DFT results

HSE06 run on Ca2Sc2O5 in #166 finished: calculated band gap = 5.00 eV